Zn_Al near the a-Al2O3/a-InGaZnO4 interface, 2.0 Å into the amorphous Al2O3 from interface 2, at a site bonded to 4 O, Fermi level at the VBM of amorphous InGaZnO4, against hcp Zn and fcc Al / HISS (remark: one site in one model; a hybrid's energy for a metal is a doubtful reference; not checked against measurements) / ΔHf (q = 0) 6.57 eV / ΔHf (q = -1) 7.99 eV
C_i defect near the interface of nitrided SiO2 on the (11-20) face of 4H-SiC, 2.3 Å into the 4H-SiC from interface 2, bonded to 1 C + 1 N + 1 Si at charge +2, bonded to 4 Si at charge -1 / HISS (remark: one site in one model; the defect moves or rebonds away from this site; the same calculation in HSE06 missed its lab check) / ε(+1/0) − E_VBM, 4H-SiC 1.33 eV
Pt on W's site in amorphous W39Si23N38, mean over sites / PBEsol on r²SCAN geometries (remark: not checked against measurements; a learned potential made the glass) / substitutional defect formation energy (bulk Pt and bulk W reservoirs) -0.08 eV
ordered In0.5Ga0.5As, As recoil, zinc blende with CuAu ordering, recoil atom bonded to 2 Ga and 2 In, 144-atom cell, T = 0 K, recoil along [1 -0.47 -0.69], 56° away from the closest nearest-neighbour bond direction, passing 1.2 Å from the In atom 4.8 Å ahead / r²SCAN molecular dynamics / largest single-atom E_kin excluding the struck atom, following a recoil of 6.91 eV 0.5 eV / largest single-atom E_kin excluding the struck atom, following a recoil of 8.29 eV 1.1 eV / largest single-atom E_kin excluding the struck atom, following a recoil of 9.95 eV 0.8 eV / largest single-atom E_kin excluding the struck atom, following a recoil of 11.9 eV 1.3 eV / largest single-atom E_kin excluding the struck atom, following a recoil of 13.1 eV 0.7 eV / largest single-atom E_kin excluding the struck atom, following a recoil of 14.3 eV 1.0 eV
substoichiometric antipolar Pbca HfO2 missing 1.56% of its oxygen atoms, with the vacancies uncompensated, in its most stable orientation for a coherent match to the (001) plane of the polar polymorph under 0% biaxial strain, Hf32O63 supercell / HSE06 on r²SCAN+rVV10 geometries (remark: not checked against measurements) / energy relative to the polar orthorhombic Pca2_1 film -12.3 meV per formula unit
monoclinic hafnium(IV) oxide (space group P21/c, monoclinic), vacancy-lithium pair (Vac_Hf–Li_i), charge -1, atom: O with 1 O at 1.49 Å, 1 Li at 2.09 Å and 1 Hf at 2.15 Å, 2.1 Å from the defect / HSE06 ΔSCF on r²SCAN geometries (remark: such values missed their lab check) / O 1s binding energy shift with respect to the corresponding site in the pristine bulk 1.69 eV / ΔEB(O 1s) relative to the perfect-crystal O site average 1.43 eV
solid Cu3(C4H2F3N2)3 (C4H2F3N2 has SMILES FC(F)(F)c1cc[n-]n1), molecular crystal, space group P21/c, 8 formula units per primitive cell / rev-vdW-DF2 / ρ 2.310 g cm⁻³ / lattice repeat distance along the unique axis 17.860 angstrom
tungsten silicide (WSi2) (space group I4/mmm, tetragonal), Ge solute, element-rich limits at μi = μi(pure element) or where a vacancy formation energy reaches zero, other compounds neglected / PBEsol on r²SCAN geometries (remark: not checked against measurements; may not be converged with the cell's size; this route is in doubt) / equilibrium Ea for interstitial diffusion from the ground-state site, W-rich 8.94 eV / equilibrium Ea for interstitial diffusion from the ground-state site, Si-rich 8.27 eV
a shorted capacitor of wurtzite Ga0.67Sc0.33N (0001) between Si-ended NiSi2(111) electrodes, 8 cation planes thick, ordered alloy with zigzag chains of the rarer cation, fluorite-type NiSi2 strained to fit the film, abrupt single-domain model, at the interface that the polarization points toward / r²SCAN+rVV10 (remark: not checked against measurements) / d(outermost film cations–first electrode plane) 2.36 angstrom / intralayer buckling of the electrode's 1st layer 0.14 angstrom / areal charge density σ of the nearer electrode half from Bader analysis -2.17 e/nm² / average Bader charge per N atom in the film's outermost N layer -1.64 e / Δz_max of the film's N beyond its outermost cations -0.59 angstrom
amorphous In-Ga oxide (In:Ga = 2:1), O atom (bonded to 1 In and 2 Ga; 3.09 Å from the defect) at interstitial H (charge -1; as H on metal; nearest metals Ga at 1.6 Å, In at 2.5 Å, In at 2.8 Å, In at 3.0 Å and Ga at 3.2 Å) / r2SCAN meta-GGA (remark: such values missed their lab check; a learned potential made the glass; usually not the lowest form at this charge) / ¹⁷O C_Q 4.51 MHz / EFG tensor asymmetry 0.56
tetragonal (P4mm) BaTiO3(001) sandwiched between short-circuited Pt(001) electrodes, N = 17 cation planes, TiO2-terminated, fcc Pt with the film's in-plane lattice constant, sharp-interface single-domain model, Nb on all terminal cation sites of the top interface, upward polarization, plane numbering starting at the bottom interface / r²SCAN+rVV10 (remark: not checked against measurements) / PDOS of cation plane 1 at the Fermi level 0.10 per eV per cation / PDOS of cation plane 2 at the Fermi level 0.0071 per eV per cation / PDOS of cation plane 3 at the Fermi level 0.0056 per eV per cation / PDOS of cation plane 4 at the Fermi level 0.00015 per eV per cation / PDOS of cation plane 5 at the Fermi level 0.00023 per eV per cation / PDOS of cation plane 6 at the Fermi level 3.5e-06 per eV per cation
beta-Si3N4 (space group P63/m), P on Si's site next to P on Si's site, net spin 0 μB at charge +2 and 1 μB at charge +1 / r2SCAN meta-GGA (remark: one charge is never the lowest (negative U); the pair isn't bound at some charges; such barriers missed their lab check, and real ones can be far lower) / ΔEb for hole capture, q = +1 (classical, from potential energy curves along the configuration coordinate) 0.11 eV / non-radiative hole-capture barrier by Marcus theory, starting from charge state +1 0.27 eV
a-In–Ga–Zn–O with cation ratio In:Ga:Zn = 2:1:2, Zn atom (bonded to 4 O; 3.52 Å from the defect) at an O vacancy holding one H (charge -1; as H on metal; the missing O was bonded to 2 In and 2 Zn; nearest metals In at 2.0 Å, Zn at 2.0 Å, In at 2.1 Å, Zn at 2.3 Å and Ga at 3.4 Å) / HSE06 on r²SCAN geometries (remark: such values missed their lab check; a learned potential made the glass; it may ionize in a larger cell; metals trap two of the electrons, and in HSE06 such forms are almost never as stable as charge +1) / ⁶⁷Zn quadrupole coupling C_Q (eQV_zz/h) 23.0 MHz
amorphous In-Ga-O with In:Ga = 1:1, O atom (neighbours Ga at 1.91 Å (which has 4 O), Ga at 1.97 Å (5 O), In at 2.11 Å (5 O)), sample 7, generated by quenching, no defect introduced / LAK ΔSCF on r²SCAN geometries (remark: not checked against measurements; a learned potential made the glass) / O 1s core-level shift (CLS) from the mean O binding energy in the pristine film -0.37 eV
amorphous In-Ga-Zn oxide (In:Ga:Zn = 1:1:4), Zn atom (bonded to 4 O; 3.58 Å from the defect) at an O vacancy holding one H (charge -1; as H on metal; the missing O was bonded to 1 In and 3 Zn; nearest metals Zn at 1.7 Å, Zn at 1.9 Å, Zn at 2.0 Å, In at 2.4 Å and Zn at 3.6 Å) / LAK on r²SCAN geometries (remark: such values missed their lab check; a learned potential made the glass; it may ionize in a larger cell; metals trap two of the electrons, and in HSE06 such forms are almost never as stable as charge +1; includes a lasting rearrangement of the glass) / ⁶⁷Zn quadrupole coupling C_Q (eQV_zz/h) 19.8 MHz
gaseous CuCp, name: (cyclopentadienyl)copper / G0W0@ωB97X-D3(BJ)//ωB97X-D3(BJ) (remark: not checked against measurements) / binding energy of occupied level 1, counted from the highest, with levels of like energy grouped 7.6 eV / binding energy of occupied level 2, counted from the highest, with levels of like energy grouped 10.0 eV / binding energy of occupied level 3, counted from the highest, with levels of like energy grouped 10.5 eV / binding energy of occupied level 4, counted from the highest, with levels of like energy grouped 12.7 eV / binding energy of occupied level 5, counted from the highest, with levels of like energy grouped 13.0 eV / binding energy of occupied level 6, counted from the highest, with levels of like energy grouped 13.5 eV
wurtzite aluminium nitride, boron-zirconium pair (B_Al–Zr_Al), global-minimum configuration found for each charge state / DD-r²SCAN (remark: not checked against measurements) / lowest eigenvalue of the elastic dipole tensor in charge state +1, with the Fermi level at the VBM (positive for lattice expansion) -4.9 eV / middle of the three eigenvalues of the elastic dipole P, charge state q = +1, Fermi level pinned at the VBM, P > 0 for expansion -2.9 eV / largest principal elastic dipole component, q = +1, Fermi level referenced to and set at the VBM (positive sign for lattice dilation) -0.1 eV
Ir(111) whose terrace holds 8.8 O atoms per nm², etch step *IrO2 + *O → IrO3(g) (the Ir is an adatom, and takes O from the terrace), 1.02 nm² surface cell / RPBE//r²SCAN+rVV10 (remark: not checked against measurements; a higher saddle may lie on the way; its electronic state is in doubt) / reaction barrier 0.69 eV / reverse activation barrier relative to the adsorbed products 1.06 eV
α-cristobalite SiO2(101) surface with 4.9 single silanol groups per nm², C atom (bonded to 3 H and C; one of 2 alike) of intact adsorbed GaMe2(OiPr), coverage = 0.61/nm2 / PBEsol ΔSCF on r²SCAN+rVV10 geometries (remark: its lab check passed, but had no case like this) / C 1s core ionization energy (relative to the vacuum level of the surface with no adsorbate, calibrated using one experimental peak) 290.08 eV
MgO (space group Fm-3m), F on O's site next to a vacancy of Mg, charge +2, spin 3/2, about C2v symmetry, nucleus: O with 5 Mg at 2.06 to 2.08 Å, 3.01 Å from the atom with the most spin, mean of 2 alike / PBEsol on HSE06 geometries (remark: HSE06, which gave the structure, may spread the hole too far) / isotropic ¹⁷O hyperfine constant A_iso -4.18 MHz / A_dip(¹⁷O) (A∥ = A_iso + 2A_dip) -7.45 MHz / CQ(¹⁷O) -1.84 MHz / net unpaired spin inside the atomic Voronoi polyhedron 0.223 electrons
wurtzite zinc monoxide (space group P63mc, hexagonal), copper-lithium pair (Cu_Zn–Li_Zn), charge 0, spin 1, about Cs symmetry, nucleus: Zn with 4 O at 1.96 to 2.01 Å, 3.3 Å from the atom with the most spin, mean of 2 alike / r²SCAN on HSE06 geometries / ⁶⁷Zn quadrupolar coupling constant CQ 7.58 MHz / net unpaired spin inside the atomic Voronoi polyhedron 0.004 electrons
3C-carborundum (space group F-43m, cubic), aluminum-hydrogen pair (Al_Si–H_i), 3C polytype, charge 0, Cs symmetry, local vibrational mode: the highest of 3, mainly a stretch of C-H / r2SCAN meta-GGA (remark: rough, as the stretch pulls hard on its neighbours) / H→D isotope shift of the defect's harmonic vibrational frequency -755.0 cm-1 / harmonic H/D frequency ratio with the defect's H replaced by D 1.362 / change in harmonic vibrational frequency when carbon-13 replaces one carbon-12 atom 1.10 Å from the defect's hydrogen -8.0 cm-1
ZrO2:Ce (Pca2₁, Ce on 12.5% of cation sites), (001) film with εxx = εyy = -2% in the film plane, one Zr28Ce4O64 SQS supercell, homogeneous reversal, former spacer layers carrying the polarization afterwards and former polar layers acting as spacers / r2SCAN meta-GGA (remark: the same calculation in r2SCAN+rVV10 missed its lab check; real films switch at far lower fields) / ideal coercive field from the steepest point of the switching energy profile, forward 6.9 MV/cm / theoretical intrinsic coercivity from the steepest slope of the polarization-reversal path, backward 5.8 MV/cm
amorphous Si36O75H6 cell representing SiO2 with one OH per six silicon atoms, reaction Si-OH + H2S → Si-SH + H2O of one molecule with one Si-OH bond, at a representative 1.62 Å Si–O bond, with the attacked Si coordinated by 4 O, and the leaving O by 1 H and 1 Si at 114° to that bond / PBE0-D3(BJ) on r²SCAN+rVV10 geometries (remark: the glass is a bond-switching model; the highest of 2 saddles) / theoretical Γ-point band gap of the cell at the transition state 5.79 eV
ordered Hf0.5Zr0.5O2 (space group Pc, monoclinic), scandium-hydrogen pair (Sc_Hf–H_i), polar orthorhombic phase, Hf and Zr in alternate (001) planes, charge -1, spin 1/2, about C1 symmetry, nucleus: H with 1 O at 1.00 Å, 1 Sc at 2.36 Å and 1 Hf at 2.42 Å, part of the defect, 2.6 Å from the atom with the most spin / r²SCAN on HSE06 geometries (remark: this charge is never the stable one) / isotropic ¹H HFCC a_iso 16.5 MHz / ¹H anisotropic hyperfine constant b (A∥ = a + 2b) 17.3 MHz / net unpaired spin inside the atomic Voronoi polyhedron 0.188 electrons
(Zn, Si)-codoped Al0.67Sc0.33N in the rocksalt structure (2.08% and 2.08% of cation sites, respectively), fully relaxed, single Al30Sc16SiZnN48 SQS / HSE06 on r²SCAN+rVV10 geometries (remark: the same calculation in r2SCAN+rVV10 missed its lab check) / ΔE vs. wurtzite (B4) 131.6 meV per formula unit
tantalum monophosphide (TaP) (space group I41md, tetragonal), free-standing (100) slab, 1.83 nm thick,, 11-layer slab at 300 K, current in the [001] direction / r2SCAN meta-GGA (remark: not checked against measurements; magnetic here, unlike the bulk, perhaps spuriously; functionals differ widely on its moments; very sensitive to the Fermi level) / ballistic conductance per unit width at E − EF = -0.2 eV 1.95 G₀/nm / ballistic conductance per unit width at E − EF = -0.1 eV 2.44 G₀/nm / ballistic conductance per unit width at E − EF = +0.1 eV 1.60 G₀/nm / ballistic conductance per unit width at E − EF = +0.2 eV 2.33 G₀/nm
hydroxylated rutile-phase SnO2(110) bearing 4.7 terminal and 4.7 bridging OH groups per nm², reaction O-SnBr3* + H2O → O-SnBr2(OH)* + HBr (co-reactant's ligand exchange; following O-H* + SnBr4 → O-SnBr3* + HBr; the grafted Sn is bonded to one O and one OH of the surface), 1.29 nm² surface cell / transition-state theory on rev-vdW-DF2//r²SCAN+rVV10 (remark: r2SCAN+rVV10 missed its lab check on barriers; sensitive to the slab's thickness; the products lie above the transition state) / log10 of the rate coefficient in s⁻¹ for crossing the barrier out of the adsorbed state at 300 °C 5.4 / log10 of the rate coefficient in s⁻¹ for crossing the barrier out of the adsorbed state at 400 °C 6.5
the aqueous reaction H3PO4 + Ti(OH)3(OTiF2(OH)) → TiF2(OH)(OP(O)(OH)2) + Ti(OH)4, undissociated molecules at 1 mol/L in pure water, no explicit solvent / ωB97M-V/SMD//B3LYP-D4 (remark: checked against only a few measurements) / Gibbs free energy change for the reaction at 25 °C 12.4 kJ mol⁻¹ / electronic energy difference ΔEel (products minus reactants) 26.4 kJ mol⁻¹
zinc-blende gallium monoarsenide, nitrogen-tin pair (N_As–Sn_Ga), charge -1, atom: Ga with 1 N at 1.93 Å and 3 As at 2.45 to 2.55 Å, 1.9 Å from the defect / r²SCAN ΔSCF (remark: such values missed their lab check, which had only other elements; one k-point can split like atoms by about 0.3 eV) / Ga 2p core-level shift relative to the perfect crystal -0.26 eV / initial-state Ga 2p binding-energy shift with respect to the pristine crystal -0.38 eV / ΔEB(Ga 2p) due to final-state effects (vs. the pristine host) 0.12 eV
CH3O on the (110) surface of molybdenum precovered with 8.9 chlorine atoms per nm², surface cell area 1.12 nm² / r²SCAN+rVV10//rev-vdW-DF2 (remark: the same calculation in rev-vdW-DF2 missed its lab check on clean surfaces; the layer rearranges into a higher form than its reference, and a lower one may exist) / ΔEf (vs. CH4(g), H2O(g), H2(g)) 0.29 eV / E_ads − E_ads(clean surface), positive if weaker 0.86 eV
rutile (titanium(IV) oxide), substitutional copper impurity at the titanium site (Cu_Ti), spin-polarized, total moment 5 μB at charge state +2 and 4 μB at charge state +1, not the lowest-energy structure but a metastable one at charge state +1 / DD-r²SCAN (remark: the same atoms are lower as another defect; depends on the cell's size; such values missed their lab check) / vertical emission energy for radiative electron capture at charge state +2 1.87 eV